Computed values

rev-vdW-DF2 gives SiHI3 adsorbed on Si-terminated MnP-type RhSi(011) (axes b < a < c) (remark: some starts fell apart, so it may be short-lived) a minimum adsorbate–surface I–Rh distance of 3.00 Å, a r_max(I–Si), adsorbate-internal bonds of 2.49 Å and a Si–H bond distance in the adsorbate of 1.49 Å.
r2SCAN+rVV10 gives HI on unpassivated, bare Rh(111) (associative (non-dissociative) adsorption at 1.01 nm⁻²) (remark: at best metastable, as a reacted form is lower in r2SCAN+rVV10) a shortest I-Rh bond length between adsorbate and surface of 2.63 Å and a largest change in I–H bond distance upon adsorption of 0.074 Å.